{"formula": "gas-phase dissociative ionization e⁻ + Mg(NH2)(OiPr) → Mg(NH2)⁺ + OiPr + 2 e⁻", "xc": "B2GP-PLYP-D3(BJ)//ωB97X-D3(BJ)", "remark": "not checked against measurements", "0 K thermochemical threshold energy [eV]": 11.31}
{"formula": "gas-phase dissociative electron attachment e⁻ + OsCp2 → OsCp + Cp⁻", "xc": "PBE0-D3(BJ)//ωB97X-D3(BJ)", "remark": "not checked against measurements; a structure keeps a stray imaginary mode", "0 K thermochemical threshold energy [eV]": 4.92}